| crystal | symmetry | system | theory | remark | result |
|---|---|---|---|---|---|
| tetragonal ordered Si$_{0.5}$Sn$_{0.5}$ | No. 115 | - | MS-B86bl | - | DOS within ~0.2 eV of E$_{F}$ 0.027 states/eV per atom |
| monoclinic SrTaO$_{2}$ | No. 12 | - | PBEsol | doubtful: it relaxed to a cell whose proportions differ from the given one's by over 8% | DOS within ~0.2 eV of E$_{F}$ 0.494 states/eV per atom; mean Fermi speed 4.702 10⁵ m/s |
| orthorhombic V$_{2}$WSi$_{6}$ | No. 21 | - | LDA | - | DOS within ~0.2 eV of E$_{F}$ 0.462 states/eV per atom |
| monoclinic Co$_{2}$Pt$_{2}$Ni$_{3}$ | No. 12 | +2.4% [010] uniaxial strain | r2SCAN | - | DOS within ~0.2 eV of E$_{F}$ 0.806 states/eV per atom; spin polarization near the Fermi level -64.88 %; maximum site-projected spin moment 2.097 Bohr magnetons; strain energy 3.064 meV per atom; stress along the uniaxial loading direction (positive for tension) 3.516 GPa |
| monoclinic Ag$_{5}$Au$_{3}$ | No. 10 | - | AM05 | - | DOS within ~0.2 eV of E$_{F}$ 0.261 states/eV per atom |
| trigonal IrPt$_{4}$Ag$_{3}$ | No. 156 | ε$_{biax}$ = +1.5% in the (0001) plane | MGGAC | - | DOS within ~0.2 eV of E$_{F}$ 0.930 states/eV per atom; spin polarization near the Fermi level -6.49 % |
| cubic ordered PuAs$_{0.75}$P$_{0.25}$ | No. 221 | - | MGGAC | - | DOS within ~0.2 eV of E$_{F}$ 1.218 states/eV per atom; spin polarization near the Fermi level 87.32 %; maximum site-projected spin moment 4.978 Bohr magnetons |
| tetragonal WCo$_{2}$Zn | No. 123 | ε$_{biax}$ = -2.4% in the (001) plane | LAK | - | DOS within ~0.2 eV of E$_{F}$ 0.555 states/eV per atom; mean Fermi speed 4.946 10⁵ m/s |
| SrNiGe2 | Cmcm | +2.4% biaxial strain in the (010) plane | PBEsol | - | DOS within ~0.2 eV of E$_{F}$ 0.536 states/eV per atom; strain energy 7.229 meV per atom; mean in-plane stress (negative in compression) 2.574 GPa |
| tetragonal ordered Ta$_{3}$W$_{0.5}$Mo$_{0.5}$ | No. 139 | ε$_{biax}$ = +1% in the (110) plane | PBEsol | - | DOS within ~0.2 eV of E$_{F}$ 1.074 states/eV per atom; strain energy 3.435 meV per atom; mean in-plane stress (negative in compression) 2.922 GPa |
| tetragonal Rh$_{3}$IrAl$_{4}$ | No. 123 | pressurized to 2.5 GPa | r2SCAN | - | DOS within ~0.2 eV of E$_{F}$ 0.257 states/eV per atom |
| tetragonal LiNbPt$_{2}$ | No. 123 | - | BEEF-vdW | - | DOS within ~0.2 eV of E$_{F}$ 0.642 states/eV per atom |
| Co5Si3 | Cmmm | - | r2SCAN-L | - | DOS within ~0.2 eV of E$_{F}$ 0.461 states/eV per atom; spin polarization near the Fermi level 12.73 %; maximum site-projected spin moment 0.686 Bohr magnetons |
| tetragonal VW$_{8}$ | No. 139 | - | PBEsol | - | DOS within ~0.2 eV of E$_{F}$ 0.409 states/eV per atom |
| orthorhombic Ce$_{2}$MnCuSi$_{4}$ | No. 38 | - | r2SCAN | - | DOS within ~0.2 eV of E$_{F}$ 1.260 states/eV per atom; spin polarization near the Fermi level -3.65 %; maximum site-projected spin moment 2.279 Bohr magnetons |
| tetragonal Y$_{2}$Zn$_{2}$In | No. 127 | - | r2SCAN+rVV10 | doubtful | DOS within ~0.2 eV of E$_{F}$ 0.613 states/eV per atom |